Calculated properties

- InAlCu4Sc6 [I4/mmm, no. 139]: HSE06 calculated energy band gap 0.00 eV
- Ga2Pt2YSr [P-3m1, no. 164]: HSE06 calculated energy band gap 0.00 eV